Computed values

zirconium silicide (Zr8Si) (space group I4/mmm) / mBEEF / electronic density of states near the Fermi level (within about 0.2 eV) 0.961 states/eV per atom
Hf2Zn3 intermetallic (space group Cmcm), (001) surface plane, film thickness 6.3 Å / r2SCAN / electronic density of states near the Fermi level (within about 0.2 eV) 0.944 states/eV per atom
TiNb2 intermetallic (space group I4/mmm), (110) surface plane, film thickness 11.5 Å / r2SCAN / electronic density of states near the Fermi level (within about 0.2 eV) 1.549 states/eV per atom
SrAuCuGe2 (space group I-4m2), (100) surface, 6.5 Å film / LDA / electronic density of states near the Fermi level (within about 0.2 eV) 0.486 states/eV per atom